Calculations on an intermediate species in the vapor-phase ligand exchange of BBr3 with BCl3 producing BBr2Cl and BBrCl2 (singlet, with both the old and the new bonds) with ωB97X-D3(BJ) yield a B-Br internuclear distance for the bond broken in going from reactants to products of 2.11 angstrom, a B-Br Mayer bond order (bond broken by the reaction) of 0.82, a B-Cl internuclear distance for the bond broken in going from reactants to products of 1.97 angstrom, a B-Cl Mayer bond order (bond broken by the reaction) of 0.78, a B–Cl separation for the bond created by the reaction of 1.95 angstrom and a boron-chlorine bond order from Mayer analysis for the bond that the reaction forms of 0.81. Calculations on the transition state for the gas-phase protolysis reaction BBrF2 + HF → BF3 + HBr (singlet path) with ωB97X-D3(BJ) yield a length of the B-Br bond being cleaved of 2.20 angstrom, a Mayer bond order for the B-Br bond being cleaved of 0.76, a length of the H-F bond being cleaved of 1.15 angstrom, a Mayer bond order for the H-F bond being cleaved of 0.44, a B-F distance (forming bond) of 1.54 angstrom and a Mayer bond order of the developing boron–fluorine bond of 0.69.